| formula | space group | case | functional | remark | result |
|---|---|---|---|---|---|
| Ge2BiSbTe5 | Cm | (010) surface, 12.3 Å film | hybrid DFT (HSE06) | doubtful: the k-mesh, or the interpolation on it, may be too coarse | VBM depth below vacuum 5.12 eV |
| BiInBr<sub>6</sub> | - | neutral Bi-on-In antisite defect in a sheet, +2.4% equibiaxial in-plane strain on a 32-atom cell, with the pure elements as reservoirs | DFT (PBEsol) | - | formation enthalpy 0.33 eV |
| SrPdCdGa<sub>2</sub> | Cmme | Mg-for-Cd substitution, 1 of 6 replaced | DFT (PBEsol) | - | substitution energy 0.01 eV |
| MgZn<sub>5</sub>O<sub>6</sub> | P1 | Cu-for-Zn substitution (site 5 of 5), 1 of 10 replaced | revPBE | - | net magnetic moment of the simulation cell (spin only) 1 μ_B; highest spin magnetic moment among all atomic sites 0.573 μ_B |
| Ti<sub>2</sub>HfCN<sub>2</sub> | P-3m1 | neutral C monovacancy, 24-atom cell, chemical potentials of the pure elements | DFT (r2SCAN) | - | formation enthalpy 1.77 eV |
| TiSi2 | - | (001) film, about 11 Å thick, with Ta for the outermost Ti | DFT-LDA | - | density of states N(E) averaged over approximately E<sub>F</sub> ± 0.2 eV 0.727 states/eV per atom |
| ScInAlGaO6 | R3 | - | DFT-LDA | doubtful | direction-averaged hole mass m<sub>h</sub> (harmonic mean) 1.542 m0 |
| GaAl3B2N6 | Cm | neutral B vacancy (site 2 of 2), 36-atom cell | LAK | - | net magnetic moment of the simulation cell (spin only) 1 μ_B; highest spin magnetic moment among all atomic sites 0.440 μ_B |